First-principles data

Crystal & Space group & observed & Functional & Result \\
\hline
Os2 V1 & P-6 & - & r²SCAN & density 17.22 g/cm³; cohesive energy 7.06 eV/atom; states at Fermi level 0.74 per eV per atom \\
CoMoCl6 & C2 & - & r2SCAN+U & density 2.97 g/cm³; energy above competing phases 4 meV/atom \\
Al1 Li5 Se4 & P2_1/m & - & GGA-PBE & density 3.19 g/cm³; energy above competing phases 9 meV/atom; cohesive energy 3.39 eV/atom \\
Mo1 O4 Zn1 & R-3 & Mo1 O4 Zn1 (P-1): density = 4.34 g/cm³ & r2SCAN+D4 & density 4.58 g/cm³; energy above competing phases 94 meV/atom \\